When Pb₃SnTi₂O₉ (Cmmm) is calculated with DFT (LDA), the density is 8.842 g/cc, the average nearest-neighbour interatomic distance is 2.075 Å, the a is 5.574 Å, the length of lattice vector b is 16.71 Å, the c is 3.951 Å and the average nearest-neighbor distance at the 6-coordinate Sn site is 2.018 Å.
When Sn4SSe3 (Pm) is calculated with rVV10, the density is 5.492 g/cc, the average nearest-neighbour interatomic distance is 2.774 Å, the a is 4.558 Å, the length of lattice vector b is 4.200 Å, the c is 11.75 Å and the β (conventional cell) is 90.19 °.
We ran DFT-r2SCAN on HfMoSe2Te2 (P2/m) and found that its density is 7.244 g/cc, its average nearest-neighbour interatomic distance is 2.659 Å, its a is 6.298 Å, its length of lattice vector b is 3.632 Å, its c is 6.899 Å and its β (conventional cell) is 92.98 °.
When Tl6BiSbO6 (Cm) is calculated with DFT-PBE, the density is 7.839 g/cc, the average nearest-neighbour interatomic distance is 2.278 Å, the a is 7.987 Å, the length of lattice vector b is 9.991 Å, the c is 9.013 Å and the β (conventional cell) is 103.2 °.